formula & symmetry & functional & bulk modulus [GPa] \\
\hline
CaHfS3 & R32 & PET-MAD-S 1.6+D3(BJ) (machine-learned potential) & 76 \\